With r2SCAN+rVV10, we obtain for the tantalum molybdenum oxide Ta$_2$Mo$_2$O$_{11}$ (R$\bar{3}$m) a strength per volume of all the infrared lines between 770 and 1250 cm⁻¹ of 20.45 km/mol per Å³.